{"formula": "InGa3N2As2", "sg": "P3m1", "case": "(11-20) surface, 3.6 Å film", "xc": "HSE06", "VBM depth below vacuum [eV]": 5.87}
{"formula": "Ga2Se3", "sg": "C2/m", "case": "sheet, 2 layers", "xc": "HSE06+D3(BJ)", "VBM depth below vacuum [eV]": 5.71}
{"formula": "Rb2LiRhBr6", "sg": "P-3m1, no. 164", "case": "(11-20) slab, 7.3-Å-thick slab", "xc": "PBEsol", "VBM depth below vacuum [eV]": 5.61}
{"formula": "CsYbS2", "sg": "R-3m, no. 166", "case": "(11-20) slab, 4.0-Å-thick slab", "xc": "HSE12s", "remark": "4f levels left out", "VBM depth below vacuum [eV]": 5.67}
{"formula": "Li2AcBS4", "sg": "I-42m, no. 121", "case": "(100) slab, 15.8-Å-thick slab", "xc": "MS0", "VBM depth below vacuum [eV]": 6.25}
{"formula": "Rb2CdCl2Br2", "sg": "I4/mmm, no. 139", "case": "(100) slab, 10.4-Å-thick slab", "xc": "BEEF-vdW", "VBM depth below vacuum [eV]": 6.31}
{"formula": "GeO2", "sg": "Pnma, no. 62", "case": "(100) slab, 9.7-Å-thick slab", "xc": "PBEsol", "VBM depth below vacuum [eV]": 7.01}
{"formula": "LuH2O2Cl", "sg": "P21/m", "case": "(010) surface, 5.2 Å film", "xc": "optB88-vdW", "VBM depth below vacuum [eV]": 7.38}
{"formula": "Tl2ZnF4", "sg": "I4/mmm", "case": "(001) surface, 13.8 Å film", "xc": "PBEsol", "VBM depth below vacuum [eV]": 6.00}
{"formula": "BaZnTiSe4", "case": "thin film exposing the (100) face, thickness ≈ 12 Å, indices referred to the ordered cell", "xc": "TM", "VBM depth below vacuum [eV]": 5.84}
{"formula": "CoSI", "sg": "C2/m", "case": "sheet, 1 layer", "xc": "LDA", "VBM depth below vacuum [eV]": 5.12}
{"formula": "CsHO", "sg": "Pnma", "case": "(100) surface, 6.6 Å film", "xc": "PBEsol", "VBM depth below vacuum [eV]": 3.54}
{"formula": "WMo2S5Te", "sg": "Cm, no. 8", "case": "atomically thin sheet, number of layers: 1", "xc": "rVV10", "remark": "doubtful", "VBM depth below vacuum [eV]": 5.32}
{"formula": "In6TeS2Se3", "case": "sheet", "xc": "r2SCAN", "remark": "doubtful", "VBM depth below vacuum [eV]": 6.05}
{"formula": "In2S3", "case": "atomically thin sheet", "xc": "LDA", "VBM depth below vacuum [eV]": 6.87}
{"formula": "SrHOI", "sg": "P6_3mc, no. 186", "case": "(11-20) slab, 6.3-Å-thick slab", "xc": "r2SCAN+D4", "VBM depth below vacuum [eV]": 6.04}